First-principles data

| Compound | Space group | System | Functional | Result | measured |
|---|---|---|---|---|---|
| Zr3Pd4Zn4 | Immm, orthorhombic | non-spin-polarized | r2SCAN | ρ_calc 8.49 g/cm^3; E_coh per atom 4.06 eV/atom; D(E_F) 0.624 per eV per atom | - |
| LiBeAs | P4/nmm, tetragonal | - | r2SCAN | ρ_calc 3.49 g/cm^3; formation energy with respect to competing phases -113 meV per atom; E_coh per atom 3.33 eV/atom | density = 3.41 g/cm³ (ZrSiS type, single crystal) |
| Pt4Ag | R-3m, rhombohedral | - | optB86b-vdW | ρ_calc 18.88 g/cm^3; formation energy with respect to competing phases 21 meV per atom; D(E_F) 1.44 per eV per atom | - |
| AsTeSe2 | P1, triclinic | - | rev-vdW-DF2 | ρ_calc 5.02 g/cm^3; formation energy with respect to competing phases 99 meV per atom | - |
| AcN | P63mc, hexagonal | - | r2SCAN | ρ_calc 8.02 g/cm^3; formation energy with respect to competing phases -173 meV per atom; E_coh per atom 5.45 eV/atom | - |
| SrPd4Ga6 | P-6m2, hexagonal | - | r2SCAN | ρ_calc 8.10 g/cm^3; formation energy with respect to competing phases 49 meV per atom; E_coh per atom 3.81 eV/atom; D(E_F) 0.30 per eV per atom | - |
| CsDyBeTe3 | Cmcm, orthorhombic | - | r2SCAN+rVV10 | ρ_calc 5.49 g/cm^3; formation energy with respect to competing phases 22 meV per atom | - |
| In6Ti2O13 | R-3, rhombohedral | - | r2SCAN | ρ_calc 5.67 g/cm^3; formation energy with respect to competing phases 83 meV per atom; E_coh per atom 5.08 eV/atom | - |
| ZnInPSe | R3m | - | r2SCAN | ρ_calc 4.93 g/cm^3; formation energy with respect to competing phases 19 meV per atom; E_coh per atom 3.04 eV/atom | - |
| LiMn6O12 | P1, triclinic | - | r2SCAN | ρ_calc 4.28 g/cm^3; formation energy with respect to competing phases 70 meV per atom; E_coh per atom 4.89 eV/atom | - |
| ScW2 | Fd-3m, cubic | - | r2SCAN | ρ_calc 12.42 g/cm^3; formation energy with respect to competing phases 86 meV per atom; E_coh per atom 6.57 eV/atom; D(E_F) 1.03 per eV per atom | - |
| Cs2K | I4/mmm, tetragonal | non-spin-polarized | r2SCAN+rVV10 | ρ_calc 1.66 g/cm^3; E_coh per atom 0.82 eV/atom; D(E_F) 1.026 per eV per atom | - |
| Sr4Ag3Mn2O4S4 | Ibam, orthorhombic | - | r2SCAN | ρ_calc 5.40 g/cm^3; formation energy with respect to competing phases 42 meV per atom; E_coh per atom 4.55 eV/atom; D(E_F) 0.04 per eV per atom | - |
| Al2O3 | Pbcn, orthorhombic | - | r2SCAN | ρ_calc 4.07 g/cm^3; formation energy with respect to competing phases 101 meV per atom; E_coh per atom 6.35 eV/atom | Al2O3 (hexagonal, R-3c): density = 3.95 g/cm³; Al2O3 (phase not stated): cohesive energy = 6.389 eV per atom (atomization enthalpy at 298 K, thermochemical cycle) |
| SrZnGe | P-6m2, hexagonal | - | r2SCAN | ρ_calc 5.07 g/cm^3; formation energy with respect to competing phases 30 meV per atom; E_coh per atom 2.98 eV/atom; D(E_F) 0.34 per eV per atom | - |
| CaMnGe | P4/nmm | - | r2SCAN | ρ_calc 4.34 g/cm^3; formation energy with respect to competing phases -93 meV per atom; E_coh per atom 3.68 eV/atom | - |
| Nb4BeC2 | Cmcm | - | r2SCAN | ρ_calc 7.32 g/cm^3; formation energy with respect to competing phases -3 meV per atom; E_coh per atom 6.94 eV/atom; D(E_F) 0.35 per eV per atom | - |
| CaWO4 | I41/a, tetragonal | - | r2SCAN | ρ_calc 6.14 g/cm^3; formation energy with respect to competing phases -130 meV per atom; E_coh per atom 6.43 eV/atom | density = 6.12 g/cm³ (293 K) |
| ScWO4 | P2/c, monoclinic | - | r2SCAN+U | ρ_calc 7.08 g/cm^3 | - |
| Fe2Pt3Al | P4/mmm, tetragonal | - | r2SCAN | ρ_calc 14.29 g/cm^3; formation energy with respect to competing phases 13 meV per atom; E_coh per atom 5.57 eV/atom; D(E_F) 0.36 per eV per atom | - |
| Mg7Pt2Au2 | I4/mmm | - | r2SCAN | ρ_calc 8.20 g/cm^3; formation energy with respect to competing phases 64 meV per atom; E_coh per atom 3.34 eV/atom; D(E_F) 0.28 per eV per atom | - |
| ScSCl | Pmmn | - | r2SCAN+rVV10 | ρ_calc 2.71 g/cm^3; formation energy with respect to competing phases -2 meV per atom; E_coh per atom 5.22 eV/atom | - |
| La4Cu3MoO12 | P21/m, monoclinic | - | r2SCAN+U | ρ_calc 5.75 g/cm^3; formation energy with respect to competing phases 16 meV per atom | - |
| YMgO | Cmce, orthorhombic | - | r2SCAN | ρ_calc 3.41 g/cm^3; formation energy with respect to competing phases 66 meV per atom; E_coh per atom 5.02 eV/atom; D(E_F) 0.17 per eV per atom | - |
| Tb2Fe3Si5 | P4/mnc, tetragonal | - | r2SCAN | ρ_calc 7.09 g/cm^3; formation energy with respect to competing phases 6 meV per atom; D(E_F) 0.27 per eV per atom | - |
| cubic BaSnO3 | Pm-3m | - | r2SCAN | ρ_calc 7.16 g/cm^3; formation energy with respect to competing phases -36 meV per atom; E_coh per atom 5.23 eV/atom | density = 7.24 g/cm³ (cubic, 298 K) |
| AgAl3As2Te2 | P-4m2 | - | r2SCAN | ρ_calc 4.64 g/cm^3; formation energy with respect to competing phases 34 meV per atom; E_coh per atom 3.49 eV/atom | - |
| cadmium dolomite (MgCd(CO3)2) | - | - | r2SCAN+rVV10 | ρ_calc 4.19 g/cm^3; formation energy with respect to competing phases -7 meV per atom; E_coh per atom 5.48 eV/atom | - |
| SbSiTe3 | R3m | - | r2SCAN+rVV10 | ρ_calc 6.08 g/cm^3; formation energy with respect to competing phases 146 meV per atom; E_coh per atom 3.02 eV/atom; D(E_F) 0.46 per eV per atom | - |
| Ti8N7 | Fm-3m, cubic | - | r2SCAN | ρ_calc 5.29 g/cm^3; formation energy with respect to competing phases 18 meV per atom; E_coh per atom 6.59 eV/atom; D(E_F) 0.64 per eV per atom | - |
| ScOsSi | P-62m, hexagonal | non-spin-polarized | r2SCAN | ρ_calc 9.52 g/cm^3; E_coh per atom 6.49 eV/atom; D(E_F) 0.22 per eV per atom | - |
| Tb2CTe | P63/mmc | - | HSE06 | ρ_calc 8.42 g/cm^3; formation energy with respect to competing phases -24 meV per atom | - |